Simulation summary

full-Heusler MnRu2Sn
functional: PBEsol+DMFT
remark: not the ground state
computed bandgap energy: 0.00 eV

Ti2NAs [P63/mmc, hexagonal], neutral nitrogen vacancy defect (Vac_N), supercell size: 32 atoms
functional: PBEsol
DOS within ~0.4 eV of EF: 0.508 states/eV per atom